First-principles data

Task: estimate the SCAN result for half-Heusler CuMgSb.
Answer: DOS near EF (about ±0.4 eV) 0.127 states/eV per atom